Eu2MoO4S2 in I-42m was studied in DFT (r2SCAN), where its E_form equals -2.22 eV per atom.

Within hybrid DFT (HSE06), Ba6Mn2PdTe3O18 in P-3m1, #164 is found to have an E_form of -2.03 eV per atom.